Calculated properties

harmonic transition-state theory on rev-vdW-DF2 predicts that the reaction Ru(tmm)(CO)3* → Ru(tmm)(CO)2* + CO* on Al-terminated RuAl(100) precovered with 5.0 C2H5 per nm² (1.61 nm² cell, tmm: trimethylenemethane) (remark: this method missed its lab check on clean surfaces' barriers; DFT didn't follow the whole path; may be too fast, as any rise to the separated fragments isn't counted) has a log10(k_f/s⁻¹) at 200 °C of -11.6, a log10(k_f/s⁻¹) at 300 °C of -7.8, a log10(k_f/s⁻¹) at 400 °C of -5.2 and a log10(reaction probability per collision from the gas) at 300 °C, site blocking by the layer ignored of -22.2.
harmonic transition-state theory on optB88-vdW//rev-vdW-DF2 predicts that the surface reaction MoO2F2_ads → MoOF2_ads + O_ads on Mo(110) with 10.7 × 10¹⁴ cm⁻² of preadsorbed NH (1.12 nm² cell) (remark: the same calculation in rev-vdW-DF2 missed its lab check on clean surfaces' barriers; the layer rearranges into a higher form than its reference, and a lower one may exist; the barrier may be too high, as the path starts above the reactants' lowest state; the saddle has no imaginary mode on a rigid slab; the saddle is mainly another motion than the bond's breaking; may be too fast, as any rise to the separated fragments isn't counted) has a log10(k_f/s⁻¹) at 200 °C of 4.5, a log10(k_f/s⁻¹) at 300 °C of 5.9 and a log10(k_f/s⁻¹) at 400 °C of 6.9.
harmonic transition-state theory on r²SCAN+rVV10//rev-vdW-DF2 predicts that the reaction SiCl3OC(CH3)(CHC(CH3)(O))* → acac* + SiCl3* on Ni/Si-terminated NiSi(010) (axes b < a < c) (acac: acetylacetonate) (remark: the same calculation in rev-vdW-DF2 missed its lab check on barriers; a lower, chelated state may have been missed; the path may rise further; only an estimate, as no saddle converged) has a log10(k_f/s⁻¹) at 200 °C of 7.8, a log10(k_f/s⁻¹) at 300 °C of 8.7 and a log10(k_f/s⁻¹) at 400 °C of 9.3.
harmonic transition-state theory on r²SCAN+rVV10//rev-vdW-DF2 gives the reaction Rh(CH2CHCHCH2)(Cp)* → Rh(CH2CHCHCH2)* + (Cp)* on Rh(111) precovered with 1.9 (Cp) per nm² (1.57 nm² cell) (remark: the same calculation in rev-vdW-DF2 missed its lab check on clean surfaces' barriers; an adsorbate's ring lies on the surface, and has nearly left its metal; an adsorbed state may be short-lived; no saddle, as the path falls straight to the products; the slab's lower magnetic state isn't used; may be too fast, as any rise to the separated fragments isn't counted) a log10(k_f/s⁻¹) at 200 °C of 13.0, a log10(k_f/s⁻¹) at 300 °C of 13.1 and a log10(k_f/s⁻¹) at 400 °C of 13.1.
harmonic transition-state theory on RPBE//rev-vdW-DF2 gives SiBr(CH3)2* dissociation to Si(CH3)2* + Br* at the (110) surface of tungsten a log10(k_f/s⁻¹) at 200 °C of 11.0, a log10(k_f/s⁻¹) at 300 °C of 11.2, a log10(k_f/s⁻¹) at 400 °C of 11.3 and a log10 of the reverse rate coefficient in s⁻¹ per surface site at 300 °C, for unit coverages of the reacting species of -13.7.
harmonic transition-state theory on rev-vdW-DF2 gives the reaction Ir(Cp)* → Ir* + (Cp)* on Ir(111) precovered with 3.9 N per nm² (1.03 nm² cell) (remark: this method missed its lab check on clean surfaces' barriers; DFT didn't follow the whole path) a log10(k_f/s⁻¹) at 200 °C of -5.2, a log10(k_f/s⁻¹) at 300 °C of -2.3, a log10(k_f/s⁻¹) at 400 °C of -0.2 and a log10 of the reverse rate coefficient in s⁻¹ per surface site at 300 °C, for unit coverages of the reacting species of 9.8.
harmonic transition-state theory on optB88-vdW//rev-vdW-DF2 predicts that the dissociation of adsorbed SiH2Cl2 into adsorbed SiHCl2 and H on the I-covered, Si-terminated TaSi2(10-12) surface (6.5 I nm⁻²) (1.53 nm² cell) (remark: the same calculation in rev-vdW-DF2 missed its lab check on clean surfaces' barriers; the surface itself rearranges; an adsorbed state may be short-lived; it may split as it lands; the barrier may be too high, as the path starts above the reactants' lowest state; the layer rearranges into a higher form than its reference, and a lower one may exist; the search may have missed a lower arrangement of the layer) has a log10(k_f/s⁻¹) at 200 °C of -17.5, a log10(k_f/s⁻¹) at 300 °C of -12.4 and a log10(k_f/s⁻¹) at 400 °C of -8.8.
harmonic transition-state theory on optB88-vdW//rev-vdW-DF2 predicts that the reaction AlH* → Al* + H* on Al/Cu-terminated θ-CuAl2(101) (remark: the same calculation in rev-vdW-DF2 missed its lab check on barriers) has a log10(k_f/s⁻¹) at 200 °C of 9.9, a log10(k_f/s⁻¹) at 300 °C of 10.4, a log10(k_f/s⁻¹) at 400 °C of 10.7 and a log10 of the reverse rate coefficient in s⁻¹ per surface site at 300 °C, for unit coverages of the reacting species of 8.7.
harmonic transition-state theory on r²SCAN+rVV10//rev-vdW-DF2 gives the reaction Ni(dmap)2* → Ni(CH3N(CH3)CH2C(CH3)O)(dmap)* + H* on Al/Ni-terminated NiAl(110) precovered with 2.4 CH3 per nm² (1.64 nm² cell, dmap: 1-dimethylamino-2-propoxide) (remark: the same calculation in rev-vdW-DF2 missed its lab check on clean surfaces' barriers; may be too fast, as any rise to the separated fragments isn't counted) a log10(k_f/s⁻¹) at 200 °C of 1.1, a log10(k_f/s⁻¹) at 300 °C of 3.2 and a log10(k_f/s⁻¹) at 400 °C of 4.7.
harmonic transition-state theory on optB88-vdW//rev-vdW-DF2 predicts that the reaction Si3H8* → SiH3SiH2SiH2* + H* on Si-terminated tetragonal MoSi2(112) precovered with 5.6 I per nm² (1.24 nm² cell) (remark: the same calculation in rev-vdW-DF2 missed its lab check on clean surfaces' barriers; the surface itself rearranges; the barrier may be far too high, as the path may not begin at the reactant's lowest pose; the layer rearranges into a higher form than its reference, and a lower one may exist; the search may have missed a lower arrangement of the layer) has a log10(k_f/s⁻¹) at 200 °C of -0.4, a log10(k_f/s⁻¹) at 300 °C of 1.8 and a log10(k_f/s⁻¹) at 400 °C of 3.3.
harmonic transition-state theory on optB88-vdW//rev-vdW-DF2 predicts that Hf(NH3)Cl3(ads) → Hf(NH3)Cl2(ads) + Cl(ads) on HfN(100) with mixed Hf/N termination (remark: the same calculation in rev-vdW-DF2 missed its lab check on barriers) has a log10(k_f/s⁻¹) at 200 °C of 8.2, a log10(k_f/s⁻¹) at 300 °C of 8.9, a log10(k_f/s⁻¹) at 400 °C of 9.4 and a log10 of the reverse rate coefficient in s⁻¹ per surface site at 300 °C, for unit coverages of the reacting species of 8.4.
harmonic transition-state theory on RPBE//rev-vdW-DF2 predicts that the HI* + O* -> OH* + I* step on the Cu(111) slab (remark: probably too high; no saddle, as the path falls straight to the products) has a log10 of the forward rate coefficient in s⁻¹ per surface site at 200 °C, for unit coverages of the reactants of 13.0, a log10 of the forward rate coefficient in s⁻¹ per surface site at 300 °C, for unit coverages of the reactants of 13.1 and a log10 of the forward rate coefficient in s⁻¹ per surface site at 400 °C, for unit coverages of the reactants of 13.1.
harmonic transition-state theory on optB88-vdW//rev-vdW-DF2 predicts that the reaction RuCp2* → Ru(Cp)* + (Cp)* on Ru(10-15) precovered with 11.8 H per nm² (1.69 nm² cell) (remark: the same calculation in rev-vdW-DF2 missed its lab check on clean surfaces' barriers; an adsorbate's ring lies on the surface, and has nearly left its metal; may be too fast, as any rise to the separated fragments isn't counted) has a log10(k_f/s⁻¹) at 200 °C of 12.4, a log10(k_f/s⁻¹) at 300 °C of 12.6 and a log10(k_f/s⁻¹) at 400 °C of 12.7.
harmonic transition-state theory on optB88-vdW//rev-vdW-DF2 gives the reaction Ti(N(CH3)2)2Cl2* → Ti(N(CH3)2)2Cl* + Cl* on Si-terminated C54-TiSi2(111) precovered with 13.9 H per nm² (1.36 nm² cell) (remark: the same calculation in rev-vdW-DF2 missed its lab check on clean surfaces' barriers; the surface itself rearranges; may include a further rebuilding of the surface; may be too fast, as any rise to the separated fragments isn't counted) a log10(k_f/s⁻¹) at 200 °C of 1.5, a log10(k_f/s⁻¹) at 300 °C of 3.3 and a log10(k_f/s⁻¹) at 400 °C of 4.6.
harmonic transition-state theory on optB88-vdW//rev-vdW-DF2 gives the reaction CNC(CH3)NC* + O* → CNC(CH2)NC* + OH* on Ni(111) (remark: the same calculation in rev-vdW-DF2 missed its lab check on barriers) a log10 of the forward rate coefficient in s⁻¹ per surface site at 200 °C, for unit coverages of the reactants of -1.2, a log10 of the forward rate coefficient in s⁻¹ per surface site at 300 °C, for unit coverages of the reactants of 1.1, a log10 of the forward rate coefficient in s⁻¹ per surface site at 400 °C, for unit coverages of the reactants of 2.8 and a log10 of the reverse rate coefficient in s⁻¹ per surface site at 300 °C, for unit coverages of the reacting species of 8.1.
harmonic transition-state theory on optB88-vdW//rev-vdW-DF2 predicts that CH2CHNCCH2(ads) → CH2CNCCH2(ads) + H(ads) on CoSi2(110) with mixed Co/Si termination (remark: the same calculation in rev-vdW-DF2 missed its lab check on barriers; the surface itself rearranges) has a log10(k_f/s⁻¹) at 200 °C of 5.0, a log10(k_f/s⁻¹) at 300 °C of 6.5 and a log10(k_f/s⁻¹) at 400 °C of 7.7.
harmonic transition-state theory on RPBE//rev-vdW-DF2 gives the reaction Ni(iPr-amd)2* → Ni(CH3CH(CH3)NC(CH3)NC(CH3)CH3)(iPr-amd)* + H* on Al-terminated Ni2Al3(10-11) (iPr-amd: N,N'-diisopropylacetamidinate) (remark: the barrier may be far too high, as the path may not begin at the reactant's lowest pose) a log10(k_f/s⁻¹) at 200 °C of -1.4, a log10(k_f/s⁻¹) at 300 °C of 1.2, a log10(k_f/s⁻¹) at 400 °C of 3.0, a log10 of the reverse rate coefficient in s⁻¹ per surface site at 300 °C, for unit coverages of the reacting species of -1.6 and a log10 of the reactive uptake coefficient per gas-surface collision at T = 300 °C of -3.5.
harmonic transition-state theory on RPBE//rev-vdW-DF2 predicts that MoO(OH)Cl2* + H* → MoOCl2* + H2O* on Si-terminated Mo5Si3(110) (remark: a bond is so stretched that an adsorbate may be little more than its pieces; close to its periodic image, so may depend on the cell's size; the barrier may be far too high, as the path may not begin at the reactant's lowest pose; only an estimate, as no saddle converged) has a log10 of the forward rate coefficient in s⁻¹ per surface site at 200 °C, for unit coverages of the reactants of -8.7, a log10 of the forward rate coefficient in s⁻¹ per surface site at 300 °C, for unit coverages of the reactants of -4.9 and a log10 of the forward rate coefficient in s⁻¹ per surface site at 400 °C, for unit coverages of the reactants of -2.3.
harmonic transition-state theory on RPBE//rev-vdW-DF2 gives the reaction Ta((CH3)3CN)(N(CH3)2)2(NH2)* → Ta((CH3)3CN)(N(CH3)2)(NH2)* + N(CH3)2* on N-terminated ε-TaN(10-11) a log10(k_f/s⁻¹) at 200 °C of 11.4, a log10(k_f/s⁻¹) at 300 °C of 11.9, a log10(k_f/s⁻¹) at 400 °C of 12.2 and a log10 of the reverse rate coefficient in s⁻¹ per surface site at 300 °C, for unit coverages of the reacting species of 0.0.
harmonic transition-state theory on r²SCAN+rVV10//rev-vdW-DF2 gives NH2* → NH* + H* on Al/Cu-terminated η2-CuAl(001) (axes b < c < a) (remark: the same calculation in rev-vdW-DF2 missed its lab check on barriers) a log10(k_f/s⁻¹) at 200 °C of -2.0, a log10(k_f/s⁻¹) at 300 °C of 0.7, a log10(k_f/s⁻¹) at 400 °C of 2.6 and a log10 of the reverse rate coefficient in s⁻¹ per surface site at 300 °C, for unit coverages of the reacting species of 6.6.
harmonic transition-state theory on optB88-vdW//rev-vdW-DF2 gives the reaction H2* + Cl* → HCl* + H* on Si-terminated Mo3Si(110) precovered with 8.9 Cl per nm² (1.35 nm² cell) (remark: the same calculation in rev-vdW-DF2 missed its lab check on clean surfaces' barriers; the layer rearranges into a higher form than its reference, and a lower one may exist; the barrier may be too low, as DFT didn't follow the whole path) a log10 of the forward rate coefficient in s⁻¹ per surface site at 200 °C, for unit coverages of the reactants of -0.5, a log10 of the forward rate coefficient in s⁻¹ per surface site at 300 °C, for unit coverages of the reactants of 1.2, a log10 of the forward rate coefficient in s⁻¹ per surface site at 400 °C, for unit coverages of the reactants of 2.4 and a log10 of the reverse rate coefficient in s⁻¹ per surface site at 300 °C, for unit coverages of the reacting species of -1.3.
harmonic transition-state theory on RPBE//rev-vdW-DF2 gives the surface step TaF_ads → Ta_ads + F_ads on Al3Ta(110) (Al-terminated) with 9.3 C per nm² preadsorbed (1.4 nm² cell) (remark: the surface itself rearranges; the layer rearranges into a lower form than its reference; an adsorbed state may be short-lived; the layer has a lower arrangement that the search missed; the barrier may be too high, as the path starts above the reactants' lowest state; the saddle has no imaginary mode on a rigid slab; counts from the reactant's rearranged layer; the top may be too high, as its layer is in a higher form than the reactant's; the search may have missed a lower arrangement of the layer; may include a further rebuilding of the surface; the barrier may be too low, as DFT didn't follow the whole path) a log10(k_f/s⁻¹) at 200 °C of -5.6, a log10(k_f/s⁻¹) at 300 °C of -2.5 and a log10(k_f/s⁻¹) at 400 °C of -0.3.
harmonic transition-state theory on optB88-vdW//rev-vdW-DF2 gives the dissociation of adsorbed cyclo[CH(SiCl2)CHCHCHCH] into adsorbed Cp and SiCl2 on the Si-terminated HfSi(210) surface (lattice parameters b < c < a) (remark: the same calculation in rev-vdW-DF2 missed its lab check on barriers) a log10(k_f/s⁻¹) at 200 °C of 8.3, a log10(k_f/s⁻¹) at 300 °C of 9.2, a log10(k_f/s⁻¹) at 400 °C of 9.8 and a log10 of the reverse rate coefficient in s⁻¹ per surface site at 300 °C, for unit coverages of the reacting species of 6.3.
harmonic transition-state theory on optB88-vdW//rev-vdW-DF2 predicts that the reaction Al(CH3CH(CH2)CH3)2(MeCp)* → Al(CH3CH(CH2)CH3)(MeCp)* + CH3CH(CH2)CH3* on Al-terminated D023-ZrAl3(110) (remark: the same calculation in rev-vdW-DF2 missed its lab check on barriers) has a log10(k_f/s⁻¹) at 200 °C of 11.9, a log10(k_f/s⁻¹) at 300 °C of 12.0, a log10(k_f/s⁻¹) at 400 °C of 12.2, a log10 of the reverse rate coefficient in s⁻¹ per surface site at 300 °C, for unit coverages of the reacting species of 6.3 and a log10 of the reactive uptake coefficient per gas-surface collision at T = 300 °C of 0.0.
harmonic transition-state theory on rev-vdW-DF2 gives the cleavage of one Cl atom from adsorbed SiCl2CH3 to form SiClCH3* and Cl* on the Sc/Si termination of ScSi(010) (axes chosen so that c < a < b) (remark: this method missed its lab check on barriers; no saddle was found on the path; a reactant or product has no intact minimum; further bonds break past the saddle) a log10(k_f/s⁻¹) at 200 °C of 12.9, a log10(k_f/s⁻¹) at 300 °C of 13.0 and a log10(k_f/s⁻¹) at 400 °C of 13.1.
harmonic transition-state theory on optB88-vdW//rev-vdW-DF2 predicts that the dissociation of adsorbed SiI3N(CH3)2 into adsorbed SiI2N(CH3)2 and adsorbed I on the Si-terminated (021) surface of ZrSi2 (c < a < b setting) (remark: the same calculation in rev-vdW-DF2 missed its lab check on barriers) has a log10(k_f/s⁻¹) at 200 °C of 12.3, a log10(k_f/s⁻¹) at 300 °C of 12.3, a log10(k_f/s⁻¹) at 400 °C of 12.3, a log10 of the reverse rate coefficient in s⁻¹ per surface site at 300 °C, for unit coverages of the reacting species of -1.0 and a log10 of the reactive uptake coefficient per gas-surface collision at T = 300 °C of 0.0.